Sb<sub>6</sub>S<sub>4</sub>Se<sub>2</sub>Te<sub>3</sub>, neutral antimony antisite on the sulfur site (site 3 of 4) in a sheet, simulation box of 30 atoms by hybrid DFT (HSE06) (remark: doubtful) → work function φ 5.15 eV
molybdenum dioxide (MoO<sub>2</sub>) (Fm-3m, cubic), phosphorus on the oxygen site, 1 of 32 replaced by DFT (r2SCAN) → unit-cell edge length a 4.968 Å, ⟨d⟩ from the doped site to its 4 NNs 2.289 Å, relative change in volume per atom 2.722 %
CrAg8 (I4/mmm), (001) surface, 8.1 Å film by DFT (PBEsol) → surface formation energy 1.20 J m⁻²
NaCoF3 (Pnma), (100) surface, 8.4 Å film by HSEsol (remark: not the ground state) → ionization potential 6.97 eV
(100) CuSnSbSe<sub>3</sub> surface (P2<sub>1</sub>/m, monoclinic), 8.1 Å thick film by DFT (r2SCAN) (remark: doubtful: it includes the strain energy of another functional's geometry) → surface formation energy 0.18 J m⁻²
Ti<sub>2</sub>TaB<sub>6</sub> (P-31m, trigonal) by DFT-LDA → D(E) averaged from about 0.4 eV below to about 0.4 eV above E<sub>F</sub> 0.225 states/eV per atom
Be<sub>6</sub>Hg<sub>2</sub>MgZn<sub>3</sub>Te<sub>12</sub> (Cm, monoclinic) by r²SCAN+SOC → calculated band-gap energy 0.90 eV
CuGa<sub>5</sub>Te<sub>8</sub> (C2, monoclinic), neutral gallium-site vacancy (site 3 of 4), 42-atom host supercell, chemical potentials taken from the elemental phases by PET-OMAD-S (machine-learned potential) → formation energy E<sub>f</sub> 1.49 eV
(001) CoPdNi surface (C2/m, monoclinic), 10.1 Å thick film by EAM (force field) → surface formation energy 1.94 J m⁻²
WMo, (111) film, about 7 Å thick, with Nb for the outermost W by hybrid DFT (HSE06) → work function φ 3.47 eV
Mg3Zn2 (C2/m) by hybrid DFT (HSE06) → D(E) averaged from about 0.4 eV below to about 0.4 eV above E<sub>F</sub> 0.265 states/eV per atom
Pd3Au4Cu (C2/m), (010) surface, 4.0 Å film by DFT (r2SCAN) → work function φ 5.32 eV
ScV<sub>2</sub> (I4/mmm, tetragonal) by MS-PBEl → D(E) averaged from about 0.2 eV below to about 0.2 eV above E<sub>F</sub> 0.901 states/eV per atom, average band velocity magnitude at E<sub>F</sub> 2.941 10⁵ m/s
(11-20) RaGaAs surface (P3m1, trigonal), 8.7 Å thick film by DFT (PBEsol) → ionization potential 3.13 eV
In<sub>5</sub>Ga<sub>3</sub>Te<sub>2</sub>Se<sub>4</sub>S<sub>2</sub> (Pm, monoclinic) by PET-MAD-S 1.6+D3(BJ) (machine-learned potential) → bulk modulus B<sub>0</sub> 29 GPa
Ru4GeSi3 (P4/mmm), (110) surface, 6.2 Å film by DFT (r2SCAN) → work function φ 4.86 eV